DFT results

With rev-vdW-DF2, we obtain for the band of the antisymmetric N-H stretch of NH2 bonded to Hf and Si (one mode per cell) at the reacting site after the step N-Hf(NH2)(NMe2)2* + NH3 → N-Hf(NH2)2(NMe2)* + HNMe2 (earlier: Hf(NMe2)4 binds at N-H and loses NMe2 as HNMe2, then NH3 replaces the grafted group's NMe2 with NH2, releasing HNMe2) on β-Si3N4(0001) with NH2 and NH coverages of 6.0 and 6.0 nm⁻² (computational cell 1.5 nm² in area) (remark: the product may have lower forms) a mean length of the stretching bonds of 1.025 Å.

With rev-vdW-DF2, we obtain for the band of the symmetric Mo-O stretch of O bonded to Mo and Si (mixed with the Si-O stretch of O bonded to Mo and Si; one mode per cell) at the reacting site after the step O-H* + O-MoO2Cl* → (O)2MoO2* + HCl (earlier: MoO2Cl2 binds at O-H and loses Cl as HCl) on OH/H-terminated Si(100)-(2×1) (one of each per dimer, all OH on the same side of the dimer row) (computational cell 1.2 nm² in area) (remark: the product may have lower forms) a mean length of the stretching bonds of 1.894 Å.

With rev-vdW-DF2, we obtain for the band of the symmetric W-F stretch of F bonded to Mo and W (one mode per cell) at the reacting site before the step WF4* → WF3* + F* (earlier: WF6 dissociates at its bond to F, then the fragment gives F to the face) on pristine Mo(110) (computational cell 1.1 nm² in area) a mean length of the stretching bonds of 1.977 Å.

Calculations on the band of the Mo-O stretch of O bonded to Ge and Mo (one mode per cell) at the reacting site before the step MoO2Cl* → MoO2* + Cl* (earlier: MoO2Cl2 dissociates at its bond to Cl) on Ge(100)-p(2×2) (clean, buckled dimers) (computational cell 1.3 nm² in area) with rev-vdW-DF2 yield a mean length of the stretching bonds of 1.844 Å.

Calculations on the band of the antisymmetric C-H stretch of CH3 bonded to Si (6 modes per cell) at the reacting site before the step Cl* + SiMe3* → SiMe3Cl (earlier: SiMe3Cl dissociates at its bond to Cl) on pristine Ir(111) (computational cell 1.0 nm² in area) with rev-vdW-DF2 yield a mean length of the stretching bonds of 1.105 Å.

Calculations on the band of the Si-O stretch of O bonded to Hf and Si (mixed with the Hf-O stretch of O bonded to Hf and Si; one mode per cell) at the reacting site after the step Hf(NEtMe)4 → Hf(NEtMe)3* + NEtMe* on siloxane-terminated α-quartz SiO2(0001) (computational cell 1.4 nm² in area) with r²SCAN+rVV10 (remark: the product may have lower forms) yield a mean length of the stretching bonds of 1.680 Å, a Cartesian force constant between the bond's two atoms (along the bond) of 13.9 eV/Å² and a share of the named motion in the band of 45 %.

With GGA-PBEsol, we obtain for the band of the Mo-O stretch of O bonded to Mo and W (one mode per cell) at the reacting site after the step MoOCl4 → MoOCl3* + Cl* on pristine W(110) (computational cell 1.1 nm² in area) (remark: the product may have lower forms) a mean length of the stretching bonds of 1.945 Å.

With rev-vdW-DF2, we obtain for the band of the C-H stretch of CH3 bonded to two Rh (the higher in wavenumber of 2 such; one mode per cell) at the reacting site before the step Me* + H* → CH4 (earlier: CH4 dissociates at a bond to H) on pristine Rh(111) (computational cell 1.0 nm² in area) a mean length of the stretching bonds of 1.103 Å.